{"formula": "α-cristobalite SiO2(101) terminated by 4.9 non-geminal single silanol groups per nm²", "case": "reaction O-Hf(C5H5)(NMe2)2* + H → O-Hf(C5H5)(NMe2)* + HNMe2 (ligand's removal by a hydrogen atom; following O-H* + HfCp(NMe2)3 → O-Hf(C5H5)(NMe2)2* + HNMe2; the grafted Hf is bonded to one O of the surface), 1.63 nm² cell", "xc": "transition-state theory on HSE06-D3(BJ)//r²SCAN+rVV10", "remark": "not checked against measurements; the surface has already gained unpaired spins", "log10 k_ads→TS (k in s⁻¹) at 100 °C": 10.5, "log10 k_ads→TS (k in s⁻¹) at 200 °C": 11.1, "log10 k_ads→TS (k in s⁻¹) at 300 °C": 11.4, "log10 k_ads→TS (k in s⁻¹) at 400 °C": 11.7}
{"formula": "a-In–Ga–Zn–O with cation ratio In:Ga:Zn = 5:1:3", "case": "mean spectrum of 32 random O atoms, defect-free, 1 eV broadening, energy scale calibrated to ZnO's measured peak", "xc": "LAK with a full core hole on r²SCAN geometries", "remark": "not checked against measurements; a learned potential made the glass", "O K-edge peak absorption cross section (single peak) [Mb]": 0.90}
{"formula": "supported Fe_6 cluster on bare TiN(111), Ti-terminated", "case": "unreacted with the surface", "xc": "DFT-PBEsol", "remark": "the same calculation in r2SCAN+rVV10 missed its lab check; the slab's magnetism may be an artefact; its magnetic state differs between methods", "energy of the heaped or upright form less the flat-lying form [eV]": 0.43}
{"formula": "reaction Ru(tmm)(CO)3* → Ru(CH2C(CH)CH2)(CO)3* + H* on Ru/Si-terminated CsCl-type RuSi(110)", "case": "tmm: trimethylenemethane", "xc": "rev-vdW-DF2", "remark": "the barrier may be too low, as DFT didn't follow the whole path", "C-H bond length in the transition state (breaking bond) [Å]": 1.82, "imaginary frequency of the transition state (magnitude, rigid slab) [cm^-1]": 557, "net Bader charge of the adsorbate at the transition state [e]": -0.29, "ZPE correction to E_a,fwd [eV]": -0.18}
{"formula": "Cu2O(100) model of the Cu native oxide, with 5.6 bridging OH sites per nm²", "case": "reaction [C2H3O2]* + Ru(tmm)(CO)3 → [C2H3O2]Ru(tmm)(CO)2* + CO (Ru(tmm)(CO)3 = tricarbonyl(trimethylenemethane)ruthenium) at a full inhibitor layer of acetic acid (bound by AcOH + OH* → C2H3O2* + H2O; 5.6 per nm²), 1.43 nm² cell, gas at 10 Pa", "xc": "transition-state theory on r²SCAN+rVV10", "remark": "not checked against measurements; an unconfirmed saddle; with estimated vibrations", "Arrhenius activation energy at 250 °C, relative to the adsorbed state [eV]": 1.95, "log10(A / s⁻¹) for the reaction from the adsorbed state at 250 °C": 12.4, "log10(k/s⁻¹) from the adsorbed state at 250 °C": -6.5, "log10 k_r (reverse reaction, k_r in s⁻¹) at 250 °C": 7.0, "log10 of the fraction of impinging molecules that react at 250 °C": -20.6}
{"formula": "the reaction MoO2(acac)2* + O* → MoO2(acac)* + CH3C(O)2CHC(CH3)O* on Mo(321)", "case": "acac: acetylacetonate", "xc": "RPBE//rev-vdW-DF2", "remark": "this method puts whole depositions too far uphill", "reaction energy with each species adsorbed separately [eV]": -0.70}
{"formula": "pristine Ru(0001)", "case": "surface Ru atom (bonded to 9 Ru, and to W of the adsorbate; 0.1 Å above the adsorbate-free surface's top heavy atom) beside the adsorbed product of the step WCl5 → WCl4* + Cl*, coverage 0.99 per nm²", "xc": "r²SCAN+rVV10", "remark": "the product may have lower forms", "shortest Ru–Ru bond length [Å]": 2.63, "largest bonded Ru–Ru distance [Å]": 2.83, "Ru–W bond length to the adsorbate [Å]": 2.31}
{"formula": "gaseous 1,3,5-C6H3F3", "case": "name: 1,3,5-trifluorobenzene", "xc": "r²SCAN-D4//ωB97X-D3(BJ)", "remark": "this method's mean absolute error is over its lab check's limit; the ion is at best metastable", "EA_adiab [eV]": -0.44}